Computed values

We ran RPBE//r2SCAN+rVV10 on the etch step (*O)Si(OH)3 + H3PO4(g) → *OH + Si(OH)3(OPO(OH)2)(g) (H3PO4 breaking the last Si-O back bond; once the site has reacted with 2 H2O) on (101)-oriented α-cristobalite SiO2 with 4.9 single surface silanol groups per square nanometer (1.63 nm² cell) (remark: not checked against measurements) and found that its E_ads = E(surface + reactant) − E(surface) − E(reactant) is -0.46 eV, its overall reaction energy (isolated reactants to isolated products) is -0.11 eV and its reaction energy E_rxn (separated reactants to separated products, best of the sites sampled) is -0.22 eV.

When the etch step (*Si)2(*SiH)SiH + HCl(g) → (*Si)2SiHCl + *SiH2 (HCl breaking the Si-Si dimer bond; biaxially strained by +2%) on Si(100)-(2×1):H with one H per dimer atom (1.23 nm² cell) is calculated with HSE06-D3(BJ)//r2SCAN+rVV10 with a CCSD(T) cluster correction (remark: not checked against measurements), the E_ads = E(surface + reactant) − E(surface) − E(reactant) is -0.14 eV and the reaction energy from separated reactants to product is -0.99 eV.

We ran rev-vdW-DF2//r2SCAN+rVV10 on the reaction BH3(g) → BH2* + H* (dissociative adsorption; BH2 goes to the Ge atom and H to the Si atom) at the two atoms of one dimer (bare Si and bare Ge) on clean Si(001) 2×1 (2.36 nm² cell) (remark: not checked against measurements) and found that its adsorption energy before reaction, E(adsorbed) − E(separated) is -1.58 eV.